We ran PBEsol on HSE06 geometries on an Ir atom occupying a Si lattice site in α-quartz silicon dioxide (P3221) (charge 0, spin 3/2, about C1 symmetry) and found that its net spin on all the Ir atoms is 1.73 electrons, its net spin on all the O atoms is 1.21 electrons and its net spin on all the Si atoms is 0.06 electrons.